r²SCAN gives a (0 0 1)-oriented surface of Ca₃Mg₇Pt₄ (C2/m, #12) an electron work function of 3.4 eV.

r²SCAN predicts that the (101) surface of Hf2Cr2C3 (C2/m) has an electron work function of 3.8 eV.

r²SCAN predicts that a (101̄0)-oriented surface of CHf₆ (P3̄1m, #162) has an electron work function of 3.3 eV.

r2SCAN+rVV10 predicts that the (201) surface of Tl3PbBi (C2/m) has an electron work function of 3.7 eV.

r²SCAN gives a (101̄0)-oriented surface of In₃Rh₂Ti₃ (P6̄2m, #189) an electron work function of 4.3 eV.

r²SCAN predicts that the (112) surface of Fe7Ga (I4/mmm) has an electron work function of 4.1 eV.

r²SCAN predicts that a (303̄1)-oriented surface of Fe₃InSn₂ (P6/mmm, #191) has an electron work function of 4.3 eV.

r²SCAN gives a (0 1 1)-oriented surface of Gd₂Ni₂Zn (Immm, #71) an electron work function of 2.8 eV.

r²SCAN predicts that a (2 1 3)-oriented surface of Ir₃Ru (I4/mmm, #139) has an electron work function of 5.0 eV.

GGA-PBEsol gives a (213̄7)-oriented surface of Au₆Pd (R3̄m, #166) an electron work function of 5.2 eV.

GGA-PBEsol predicts that a (101̄0)-oriented surface of titanium monosulfide (TiS) (P6₃/mmc, #194) has an electron work function of 4.0 eV.

RPBE predicts that the (123) surface of Fe5Co6Al (Immm) has an electron work function of 4.7 eV.

r2SCAN+rVV10 gives a (2 1 0)-oriented surface of tantalum tetratelluride (TaTe₄) (P4/mcc, #124) an electron work function of 4.2 eV.

GGA-PBEsol predicts that a (1 0 3)-oriented surface of C₂NTi₃ (Immm, #71) has an electron work function of 3.8 eV.

r²SCAN gives the (111) surface of AcAl12 (I4/mmm) an electron work function of 3.7 eV.

r²SCAN gives a (0 0 1)-oriented surface of Cu₄KS₃ (P4/mmm, #123) an electron work function of 1.7 eV.